DFT results

r2SCAN meta-GGA predicts that the (210) facet of PdP2O6 (#53) (terminated by half a layer of O, with PO beneath) has an E_surf of 0.87 J m⁻². r2SCAN meta-GGA predicts that the (100) surface of epsilon-Bi2O3 (Pccn) (ending in Bi over O) has an E_surf of 0.21 J m⁻². r2SCAN meta-GGA gives the (100) facet of HfZn2O4 (#12) (Zn-terminated, with O beneath) an E_surf of 0.60 J m⁻². r2SCAN meta-GGA gives the (310) facet of Ti8GaN4 (#87) (Ti-terminated, with Ti beneath) an E_surf of 2.07 J m⁻².